Computed values

* CdI2-type SiS2 (P-3m1), +2.25% uniaxial strain along [11-20], other dimensions held: optB88-vdW calculated minimum vertical band gap 1.904 eV
* Pt10PbGe (P-1): HSE12 calculated bandgap 0.00 eV
* B20 RuGe, ε_biax = +2.25% in the (111) plane: PET-OMat-S (machine-learned potential) strain energy per atom 14.16 meV per atom, ⟨σ_∥⟩ (tension positive) 6.696 GPa
* ZnPtAs (F-43m), in the MgPtAs lattice: GGA-PBEsol (remark: without LO-TO splitting) highest optical phonon frequency at Γ 141 cm-1
* ScGe2SbTe5 (Cm): GGA-PBEsol (remark: without LO-TO splitting) highest optical phonon frequency at Γ 207 cm-1
* WMo2S5Te (Cm): rVV10 formation energy -0.79 eV atom⁻¹
* Sr2Hf3O8 (C2/m), under 3 GPa pressure: evGW@r2SCAN calculated bandgap 7.16 eV
* ordered ZnSe0.5Te0.5 (P-4m2), +1% axial strain in the [001] direction: CHGNet 0.3.0 (machine-learned potential) V/N 26.6 Å3/atom
* ordered Cd0.6Hg0.4Se (R3m): CAM-B3LYP+SOC calculated minimum vertical band gap 2.741 eV
* Rb2LuGaBr6 (R-3): PET-OMAD-S (machine-learned potential) (remark: without LO-TO splitting) highest optical phonon frequency at Γ 157 cm-1
* ZrFe4Au (F-43m), ε_biax = -1% in the (001) plane: r²SCAN net magnetization 1.53 Bohr magnetons per atom
* Al4P2AsSb (I-4): r²SCAN (remark: doubtful) CBM effective mass 0.29 m0